reaction Ru(chd)(CO)3* → Ru(cyclo[CH2CHCHCHCHCH])(CO)3* + H* on Ru(10-15) precovered with 5.9 CO per nm², 1.69 nm² cell, chd: 1,3-cyclohexadiene
functional: r2SCAN+rVV10//rev-vdW-DF2
remark: the same calculation in rev-vdW-DF2 missed its lab check on clean surfaces' barriers; an adsorbate's ring lies on the surface, and has nearly left its metal; an adsorbed state may be short-lived; the barrier may be far too high, as the path may not begin at the reactant's lowest pose
activation energy of the reverse reaction from the separately adsorbed products: 2.73 eV

splitting of surface-bound H2O into surface-bound OH and H on the molybdenum (321) surface already carrying 2.4 cyclopentadienyl ligands per square nanometer, supercell area of 1.67 nm²
functional: optB88-vdW//rev-vdW-DF2
remark: the same calculation in rev-vdW-DF2 missed its lab check on clean surfaces' barriers; the layer rearranges into a lower form than its reference; the layer has a lower arrangement that the search missed
activation energy of the reverse reaction from the separately adsorbed products: 2.12 eV